DFT results

Compound	Space group	System	Theory	Result
MoIr3	Pm-3m, No. 221	(111)-oriented surface, film thickness 6.7 Å	GGA-PBEsol	nearest-neighbor distance averaged over all atoms 2.658 angstrom; slab thickness d between the centres of the outermost atoms 4.359 angstrom; shortest interatomic distance d_min 2.642 angstrom
FeNiB	-	slab model of the (010) surface, ~8 Å slab cut parallel to {100} of the tetragonal parent structure, with Co occupying the outermost Fe sites	GGA-PBEsol	nearest-neighbor distance averaged over all atoms 2.025 angstrom; distance between the outermost atomic planes 6.395 angstrom; substituent–host nearest-neighbor distance in the film 1.942 angstrom